Computed values

Formula	Space group	System	Theory	Remark	Result
ordered Ga0.5Al0.5N	R3m	(10-10) in-plane biaxial strain of +1%	PBEsol	-	static dielectric constant κ 9.6
SrLaRu2Ge2	P4mm	-	AM05	-	E_f -0.55 eV atom⁻¹
Ag2HfBr5Cl	Cm	-	HSE06+D3	-	computed bandgap energy 3.36 eV
Zr3C2	P-3m1	-	HSE06	without LO-TO splitting	top zone-centre optical mode 579 cm⁻¹
LaCo2Sn2B	P4/mmm	-	r2SCAN	-	atomic volume 17.9 A^3/atom
Ga2Al2N3P	Cmm2	-	r2SCAN+D4	doubtful: it includes the strain energy of another functional's geometry	E_f -0.83 eV atom⁻¹
orthorhombic ruthenium diboride	-	-	LDA	-	D(E) averaged from about 0.2 eV below to about 0.2 eV above E_F 0.216 states/eV per atom
TaMoPd10	C2/m	-	PBEsol	-	D(E) averaged from about 0.4 eV below to about 0.4 eV above E_F 0.720 states/eV per atom; Voigt–Reuss–Hill shear modulus 90.61 GPa; E_VRH 238.9 GPa; Poisson's ratio (Voigt–Reuss–Hill average) 0.318; speed of sound (longitudinal, polycrystalline) 5.193 km s⁻¹; polycrystalline shear wave velocity 2.680 km s⁻¹
Au2MgSiO4	C2/m	-	PBEsol+D3(BJ)	-	computed minimum vertical band gap 0.604 eV
AlInN2	Pmn21	-	PBEsol	-	Voigt–Reuss–Hill shear modulus 80.57 GPa; E_VRH 207.5 GPa; Poisson's ratio (Voigt–Reuss–Hill average) 0.288; empirically predicted hardness H_V 12.17 GPa; speed of sound (longitudinal, polycrystalline) 6.988 km s⁻¹
ZrZnNi4	F-43m	external pressure of 2.5 GPa	HSE12s	-	atomic volume 12.4 A^3/atom
Cu2InGaO4	C2/m	-	PBEsol	without LO-TO splitting	top zone-centre optical mode 679 cm⁻¹